DFT results

When a neutral rhodium vacancy defect in BaRhPtIn2 [P4/nmm, #129] (30-atom cell) is calculated with r2SCAN, the density of states within about 0.4 eV of the Fermi level is 0.503 states/eV per atom. We ran HSE06 on a freestanding sheet of ScSe2 and found that its electron affinity is 4.08 eV. When a neutral selenium vacancy defect in CdHg2SeTe2 [Cm, #8] (36-atom cell, from the pure elements) is calculated with LDA (remark: doubtful: it includes the strain energy of another functional's geometry), the formation energy is 2.25 eV. When the Mg2NiO3 (11-20) surface [P-3m1, #164] (7.5 Å film) is calculated with HSE06, the electron affinity is 2.51 eV. We ran optB88-vdW on a phosphorus-on-selenium substitution in MgCd2SeTe2 [C2, #5] (1 in 4) and found that its calculated widest gap near the Fermi level is 0.654 eV and its calculated gap between filled and empty levels is 0.000 eV. When a selenium-on-nitrogen substitution in RuCd2C6N6 [P-31m, #162] (1 in 18) is calculated with PET-OMat-S (machine-learned potential), the substitution energy is 2.56 eV. We ran optB88-vdW on the (010) surface of Tl5BiSe4 [C2/m] (8.6 Å film) and found that its electron affinity is 3.59 eV. We ran r2SCAN on neutral antisite silver on the bismuth sublattice in AgZnBi [C2/m, #12] (24-atom cell, from the pure elements) (remark: doubtful: it includes the strain energy of another functional's geometry) and found that its formation energy is 0.26 eV. When the MnFe3Co2 (010) surface [Cmmm, #65] (17.9 Å film) is calculated with vdW-DF-cx, the work function is 4.99 eV. When Zr2Ti2C3 [C2/m] is calculated with PBEsol, the density of states within about 0.2 eV of the Fermi level is 0.436 states/eV per atom. When the Ti3CoS6 (11-20) surface [R-3, #148] (5.7 Å film) is calculated with PBEsol+DMFT, the largest lasting moment of a d shell in the paramagnet is 1.126 μB, the largest instantaneous moment of a d shell is 1.649 μB and the mass enhancement of the quasiparticles is 2.505. We ran LDA on Zr4AgZn [P4/mmm, #123] (remark: doubtful: it includes the strain energy of another functional's geometry) and found that its formation energy is -0.13 eV per atom. We ran HISS on a freestanding sheet of cobalt trichloride (CoCl3) [P-31m, #162] (3 layers) and found that its ionization energy is 8.86 eV. We ran HISS+SOC on a freestanding sheet of beta-arsenic(III) telluride (3 layers) and found that its electron affinity is 4.37 eV. We ran r2SCAN on Hf5IrGa2 [Fmmm] and found that its lattice constant a is 9.731 Å, its lattice constant b is 9.740 Å and its lattice constant c is 12.98 Å. When a neutral O interstitial in Sr2FeAs2O6 [C2/m] (33-atom cell) is calculated with GAM, the net spin moment of the cell is 12 μB and the largest spin moment on one atom is 3.632 μB. When V3Cu2 [I4/mmm] is calculated with PBEsol, the volume is 12.3 Å³ per atom. When a freestanding sheet of PbGeI4 [C2/m, #12] (2 layers) is calculated with rVV10, the cleavage energy is 0.27 J/m². When a platinum-on-cobalt substitution (14-fold site) in Co5Al6 [C2/m, #12] (1 in 15) is calculated with r2SCAN, the density of states within about 0.4 eV of the Fermi level is 0.389 states/eV per atom. When the Nb3Rh7 (100) surface [C2/m, #12] (20.6 Å film) is calculated with PBEsol, the surface energy is 2.64 J/m². When Lu2PbCl2 [R-3m] is calculated with rVV10 (remark: without LO-TO splitting), the highest zone-center phonon is 201 cm⁻¹. When half-Heusler TiNiSb is calculated with r2SCAN, the formation energy is -0.56 eV per atom. When the (10-11) surface of Pt2NiIn4 [R-3m] (3.6 Å film) is calculated with PET-OMat-S (machine-learned potential), the surface energy is 0.66 J/m². We ran PBEsol on Zn substituting for V in YVO4 [I41/amd] (1 in 8) and found that its net spin moment of the cell is 3 μB and its largest spin moment on one atom is 0.518 μB.